First-principles data

| Formula | Symmetry | Functional | Orbital magnetic moment of the most magnetic atom (r2SCAN) [μB] |
|---|---|---|---|
| C15 Co2Ta | Fd-3m | r2SCAN with spin-orbit coupling in second variation | 0.099 |
| AuCrTe2 | R-3m | r2SCAN with spin-orbit coupling in second variation | 0.046 |
| Cl6MnRe | R3 | r2SCAN with spin-orbit coupling in second variation | -0.001 |
| Tl2AgFeF6 | P4/m | r2SCAN with spin-orbit coupling in second variation | 0.010 |
| Cl6NaTl3V | R-3m | r2SCAN with spin-orbit coupling in second variation | -0.024 |
| I4MnO2Sc2 | P-4m2 | r2SCAN with spin-orbit coupling in second variation | 0.031 |
| I6RaTc | R-3m | r2SCAN with spin-orbit coupling in second variation | 0.084 |
| rosiaite-type manganese antimonate | - | r2SCAN with spin-orbit coupling in second variation | -0.001 |
| BiMnO6Os | P312 | r2SCAN with spin-orbit coupling in second variation | -0.022 |